Simulation summary

Crystal	Space group	Functional	Plasma frequency [eV]	Root mean square (RMS) electron velocity on the Fermi surface [×10⁵ m/s]	Product of resistivity and mean free path [×10⁻¹⁶ Ω m²]	Plasma frequency along the direction where it is lowest [eV]	ħω_p (max) [eV]	ρλ along the most favorable axis [×10⁻¹⁶ Ω m²]
Nb₃VRu₄	P4/mmm, tetragonal	DFT (r2SCAN)	4.95	4.01	9.11	3.36	5.58	7.36
Ni₈PdP₂	P1̄, triclinic	DFT (r2SCAN)	2.82	1.98	13.5	2.43	3.06	11.4
Ba₃PdIn	C2/m, monoclinic	DFT (r2SCAN)	1.80	3.06	50.8	1.21	2.52	29.8
BaMg₂AgAu₄	R3̄m, rhombohedral	DFT (r2SCAN)	4.50	7.65	19.9	2.11	5.31	14.9